| crystal | symmetry | case | method | computed max. energy gap near E_F [eV] | computed HOMO-LUMO energy gap ΔE_HL [eV] |
|---|---|---|---|---|---|
| ZrTi2Sn2S10 | P3m1 | neutral Zr antisite on the Ti site (site 2 of 2), 45 atoms per supercell | rVV10 | 0.399 | 0.399 |